DFT results

| Compound | Case | Theory | Separation of the gallium and fluorine atoms between which the reaction forms a bond [Å] | Mayer bond order of the new Ga–F bond made by the reaction |
|---|---|---|---|---|
| an intermediate of the gas-phase ligand exchange TiF4 + Ga(CH3)3 → Ti(CH3)F3 + Ga(CH3)2F | singlet, with both the old and the new bonds | ωB97X-D3(BJ) | 1.93 | 0.44 |